[HISS] an As dangling bond (backed by two Ga) with added H near the interface of Al2O3 on As-terminated GaAs(001), 0.7 Å into the GaAs from interface 1, the upper As-terminated (001) face of GaAs against Al2O3 (remark: one site in one model; shallow levels aren't counted; a lower structure may be missing): stable charge state for E_F from E_V to E_C in GaAs = 0.00 e